Simulation summary

Sc3Co (P212121) was studied in r2SCAN, where its electrons per atom (filled shells, Sc 3d) equals 1.9, its band centre from the Fermi level (filled shells, Sc 3d) equals -1.34 eV, its electrons per atom (filled shells, Co 3d) equals 8.0 and its band centre from the Fermi level (filled shells, Co 3d) equals -1.77 eV.
Ba7In13 (P-3m1) was studied in r2SCAN, where its electrons per atom (filled shells, Ba 5p) equals 6.0, its band centre from the Fermi level (filled shells, Ba 5p) equals -14.21 eV, its electrons per atom (filled shells, In 5s) equals 1.3, its band centre from the Fermi level (filled shells, In 5s) equals -5.17 eV, its electrons per atom (filled shells, In 5p) equals 2.4 and its band centre from the Fermi level (filled shells, In 5p) equals -2.25 eV.
Within r2SCAN, K5La4Si4O16F (I-4) is found to have an electrons per atom (filled shells, Si 3p) of 0.9, a band centre from the valence band top (filled shells, Si 3p) of -3.27 eV, an electrons per atom (filled shells, O 2p) of 5.1, a band centre from the valence band top (filled shells, O 2p) of -1.69 eV, an electrons per atom (filled shells, F 2p) of 5.6 and a band centre from the valence band top (filled shells, F 2p) of -2.92 eV.
Within r2SCAN, Cu3Zn3Ga (Cmmm) is found to have an electrons per atom (filled shells, Cu 3d) of 9.8, a band centre from the Fermi level (filled shells, Cu 3d) of -3.57 eV, an electrons per atom (filled shells, Zn 3d) of 10, a band centre from the Fermi level (filled shells, Zn 3d) of -7.69 eV, an electrons per atom (filled shells, Ga 4s) of 1.5 and a band centre from the Fermi level (filled shells, Ga 4s) of -7.01 eV.